Computed values

* vacuum-separated ZrO<sub>2</sub> (001) slab containing 6 cation planes and constructed from the non-centrosymmetric orthorhombic structure (space group Pca2_1), polar axis ∥ c, 2 × (F⁻ added at the P+ face, O → F at the P− face)/27 Å², faces defined by as-cut P: r²SCAN+rVV10 (remark: not checked against measurements; the film left that phase as it relaxed, and what it became depends on the search) effective coordination number in cation layer 1 (counted from the polarization's positive face) 6.0, effective coordination number in cation layer 2 (counted from the polarization's positive face) 6.7, effective coordination number in cation layer 3 (counted from the polarization's positive face) 6.7, effective coordination number in cation layer 4 (counted from the polarization's positive face) 6.7, effective coordination number in cation layer 5 (counted from the polarization's positive face) 6.7, effective coordination number in cation layer 6 (counted from the polarization's positive face) 6.0
* amorphous indium gallium zinc oxide with an atomic ratio of In:Ga:Zn = 1:3:2, Ga atom (neighbours O at 1.80, 1.87 and 1.90 Å; nearest metal Zn at 2.79 Å; 1.58 Å from the defect) at an O vacancy (charge +1; the missing O was bonded to 1 Ga and 3 Zn; nearest metals Zn at 1.4 Å, Ga at 1.6 Å, Ga at 3.2 Å, Zn at 3.2 Å and Ga at 3.6 Å): r²SCAN (remark: a learned potential made the glass; this form is never the stable one in HSE06) net s spin on the atom (in its PAW sphere) 0.050 electrons, net p spin on the atom (in its PAW sphere) 0.082 electrons, net d spin on the atom (in its PAW sphere) 0.016 electrons
* O vacancy in the vicinity of the a-InGaZnO<sub>4</sub>/a-SiO<sub>2</sub> interface (model no. 2), 1.2 Å into the amorphous InGaZnO4 from interface 1, total charge +2, reaction: H in the O vacancy + H on a nearby anion → the vacancy + H2: HISS + transition-state theory with a kT/h prefactor (remark: one path at one site in one model; the reactants have a lower arrangement; not checked against measurements) log10 of the zero-point-corrected forward rate per second (at 125 °C) 1.2, log10 of the zero-point-corrected forward rate per second (at 400 °C) 6.2
* Ga-Zn-O in the amorphous phase (Ga:Zn at. ratio 5:1), Ga atom (bonded to 5 O; 3.12 Å from the defect) at an O vacancy (charge 0; the missing O was bonded to 3 Ga; nearest metals Ga at 1.5 Å, Ga at 1.9 Å, Ga at 2.5 Å, Ga at 3.1 Å and Ga at 3.5 Å): r²SCAN (remark: such values missed their lab check; a learned potential made the glass) quadrupole coupling C_Q of ⁷¹Ga -21.3 MHz, field-gradient asymmetry η 0.49
* gallium(III) nitride (P6<sub>3</sub>mc), ordered alloy with Al on 1 of 6 Ga sites, wurtzite, charge-neutral Ga<sub>5</sub>AlN<sub>6</sub> supercell, space group P31m, (10-10)[-12-10] shear, other stress components relaxed: r²SCAN volume change (at 1.4% shear strain) 0.0 %, volume change (at 3.5% shear strain) 0.0 %, volume change (at 7% shear strain) -0.1 %, volume change (at 10.5% shear strain) -0.3 %, volume change (at 14% shear strain) -0.5 %, volume change (at 17.5% shear strain) -0.9 %
* the gas-phase ion-pair formation e⁻ + Mo(allyl)2 → Mo(allyl)⁺ + allyl⁻ + e⁻: r²SCAN-D4//ωB97X-D3(BJ) (remark: not checked against measurements; a ground state's spin is unsure) thermochemical threshold energy at 0 K 8.78 eV
* diamond cubic silicon, carbon-tin pair (C<sub>i</sub>–Sn<sub>Si</sub>), charge +1, spin 1/2, about Cs symmetry, nucleus: Si with 1 C at 1.78 Å and 3 Si at 2.31 to 2.65 Å, 1.78 Å from the atom with the most spin: HSE (remark: sensitive to the k-mesh) net spin on the atom (in its Voronoi cell) 0.009 electrons, net s spin on the atom (in its PAW sphere) -0.004 electrons, net p spin on the atom (in its PAW sphere) -0.011 electrons, net d spin on the atom (in its PAW sphere) 0.015 electrons
* In-Zn-O in the amorphous phase (In:Zn at. ratio 5:1), O atom (neighbours In at 2.09 Å (which has 4 O), In at 2.13 Å (4 O), In at 2.26 Å (6 O), In at 2.34 Å (6 O); 2.61 Å from the defect) at an O vacancy (charge +2; the missing O was bonded to 3 In and 1 Zn; nearest metals Zn at 2.5 Å, In at 2.6 Å, In at 2.7 Å, In at 2.7 Å and In at 3.0 Å): LAK ΔSCF on r²SCAN geometries (remark: not checked against measurements; a learned potential made the glass; without the cell's charged background, about 0.2 eV higher per unit of positive charge) core-level O 1s binding-energy shift (relative to its element's mean in the defect-free film) 0.82 eV
* pair of neutral Ti and Zr atoms in vacuum, lowest state found, impact parameter b = 0, vs. E<sub>cm</sub>: scalar-relativistic ωB97M-V (remark: not checked against measurements) distance of closest approach (at 1 eV) 1.722 Å, distance of closest approach (at 3 eV) 1.631 Å, distance of closest approach (at 10 eV) 1.472 Å, distance of closest approach (at 30 eV) 1.279 Å, distance of closest approach (at 100 eV) 1.033 Å, distance of closest approach (at 300 eV) 0.806 Å
* MgCl<sub>2</sub>(10-14), reaction Mg(N2H4)* + 2 Cl* → Mg vacancy + MgCl2(N2H4)(g) at a top Mg atom (originally bonded to 5 Cl), 1.56 nm² surface cell: RPBE//r²SCAN+rVV10 (remark: not checked against measurements) desorption energy of the etch product 1.57 eV
* gaseous CHFClBr⁺, doublet, cation of: bromochlorofluoromethane: ωB97X-D3(BJ) Hirshfeld spin population on the H atom 0.00, Hirshfeld spin population on the F atom 0.00, Hirshfeld spin population on the Cl atom 0.35, Hirshfeld spin population on the Br atom 0.64
* Al-substituted polar orthorhombic HfO<sub>2</sub> with Al on 6.25% of cation sites, having compensating vacancies on 1.56% and uncompensated vacancies on 3.12% of its O sites, 0 GPa, Hf<sub>30</sub>Al<sub>2</sub>O<sub>61</sub> quasirandom supercell, single configuration, single domain, 1-axis on the long axis, 3-axis on the polarization vector as defined from cubic fluorite: r²SCAN+rVV10 (remark: not checked against measurements) elastic constant C44 85 GPa, elastic constant C55 79 GPa, elastic constant C66 117 GPa
* Ru(0001) with adsorbed SiCl<sub>2</sub>: r²SCAN+rVV10//rev-vdW-DF2 (remark: the same calculation in rev-vdW-DF2 missed its lab check) adsorption energy (negative if bound) -3.90 eV, formation energy (against HCl(g), SiH4(g) and H2(g)) -3.82 eV
* quartz (silicon dioxide) (P3<sub>2</sub>21), silicon-site vacancy (VSi), charge -3, spin 1/2, about C1 symmetry, nucleus: O with 2 Si at 1.61 to 1.62 Å, part of the defect, 3.55 Å from the atom with the most spin: r²SCAN on HSE06 geometries (remark: HSE06, which gave the structure, may spread the hole too far) quadrupole coupling eQVzz/h of ¹⁷O -5.79 MHz, net spin on the atom (in its Voronoi cell) -0.001 electrons
* T-phase (P42/nmc) HfO<sub>2</sub> (100) film with 16 layers of metal ions and vacuum on both sides, pristine surface, indexed using lattice parameters 3.6, 3.6 and 5.2 Å: r²SCAN+rVV10 (remark: not checked against measurements; the k-mesh can miss a band edge) ionisation energy (mean of both faces) 5.87 eV, electron affinity (mean of both faces) 1.65 eV, calculated band gap (counting any surface states) 4.22 eV
* gaseous AlMe2(dmp), name: (3-dimethylaminopropyl)dimethylaluminium: binary-encounter-Bethe (BEB) theory on Hartree-Fock orbitals with an ωB97M-V threshold (remark: not checked against measurements) total electron-impact ionization cross section at 70 eV 24.2 Å², total electron-impact ionization cross section at 100 eV 23.4 Å², total electron-impact ionization cross section at 200 eV 18.4 Å², total electron-impact ionization cross section at 500 eV 10.7 Å², total electron-impact ionization cross section at 1000 eV 6.44 Å²
* dissociation of VO(OH) into V(OH) and O in the gas phase: B2GP-PLYP-D3(BJ)//ωB97X-D3(BJ) (remark: not checked against measurements) bond dissociation energy at 0 K 6.65 eV
* monoclinic P21/c HfO<sub>2</sub> with 6.25% cation-site Ca doping and 3.12% of O sites vacant for charge compensation, Hf<sub>30</sub>Ca<sub>2</sub>O<sub>62</sub> SQS supercell, one configuration, matched to the polar phase's (001) plane at -2% biaxial strain, own lowest-energy orientation: r²SCAN+rVV10 density 9.924 g/cm³, effective polar phonon frequency 358 cm-1
* the aqueous cleavage of the Ge-O bond of GeH(GeH3)2-OH (a cluster model of germanium) by HF, 3 further explicit waters, etchant at 1 mol/L, associative path: PBE0-D3(BJ)/SMD//B3LYP-D4 (remark: this method missed its lab check) Gibbs energy of the reactant complex relative to the separated reactants (25 °C) 12.1 kJ/mol, Gibbs energy of the first transition state relative to the separated reactants (Ge-F forms and 4 H transfers, 25 °C) 64.8 kJ/mol, Gibbs energy of the intermediate relative to the separated reactants (adduct, 25 °C) 16.0 kJ/mol, Gibbs energy of the product complex relative to the separated reactants (25 °C) 17.3 kJ/mol
* In-Ga-O in the amorphous phase (In:Ga at. ratio 1:1), In atom (with a share of the trapped electrons; neighbours O at 2.15, 2.19, 2.20, 2.20 and 2.50 Å; nearest metal In at 2.78 Å; 3.6 Å from the defect) at interstitial H (charge -1; as a hydroxyl; nearest metals Ga at 2.5 Å, In at 2.7 Å, Ga at 2.8 Å, In at 3.1 Å and Ga at 3.3 Å): HSE06 on r²SCAN geometries (remark: such values missed their lab check, which had only other elements; a learned potential made the glass; it may ionize in a larger cell; metals trap two of the electrons, and in HSE06 such forms are almost never as stable as charge +1; includes a lasting rearrangement of the glass) quadrupole coupling C_Q of ¹¹⁵In 235 MHz, field-gradient asymmetry η 0.77
* NiAl thermal ALD on Al/Ni-terminated NiAl(110) using Ni(CO)<sub>4</sub> followed by Al(CH<sub>3</sub>CH(CH<sub>2</sub>)CH<sub>3</sub>)3, doses: 10 Pa for 2 s then 100 Pa for 10 s, with 5 s purges: a mean-field microkinetic model on optB88-vdW//rev-vdW-DF2 (worse than guessing on published processes) (remark: this model missed its lab check; growth from the precursor alone may be false; the model has no sink for the precursor's carbon, so any that stays limits growth; the cycles deposit an excess of the co-reactant's metal, with solid C favoured; the co-reactant alone keeps depositing its own metal; the precursor alone deposits more if its residues can form a compound) net Al growth per cycle (300 °C) 6.2 atoms/nm², net Ni growth per cycle (300 °C) 0.15 atoms/nm², net Al growth per cycle (400 °C) 380 atoms/nm², net Ni growth per cycle (400 °C) 0.10 atoms/nm²
* gas-phase dissociative electron attachment e⁻ + Ru(tBu-dad) → Ru⁻ + tBu-dad, tBu-dad: 1,4-di-tert-butyl-1,4-diazabutadiene: r²SCAN-D4//ωB97X-D3(BJ) (remark: not checked against measurements; a ground state's spin is unsure; an atom's spin-orbit lowering may be too small) thermochemical threshold energy at 0 K 1.92 eV
* BPSG dielectric containing three boron and two phosphorus atoms per 14 silicon atoms (represented by Si<sub>28</sub>B<sub>6</sub>P<sub>4</sub>O<sub>75</sub>), one NH3 molecule, at rest in the lowest-energy site of one cell, centered 2.27 Å from the nearest atom of the pristine glass, shortest contact N–B 1.67 Å: r²SCAN+rVV10 (remark: the glass is a bond-switching model) harmonic wavenumber of the guest with the glass held still (7th highest mode) 840 cm-1, harmonic wavenumber of the guest with the glass held still (8th highest mode) 830 cm-1, harmonic wavenumber of the guest with the glass held still (9th highest mode) 440 cm-1, harmonic wavenumber of the guest with the glass held still (10th highest mode) 270 cm-1, harmonic wavenumber of the guest with the glass held still (11th highest mode) 210 cm-1, harmonic wavenumber of the guest with the glass held still (12th highest mode) 210 cm-1
* first intermediate in the aqueous cleavage of the Si-O bond of Si(OSiH3)F2-OSiH3 (a cluster model of SiO2) by water (helped by F⁻), 3 further explicit waters, etchant at 1 mol/L, associative path; at this point: adduct: B3LYP-D4/C-PCM Si-O distance (bond to the leaving group) 1.661 Å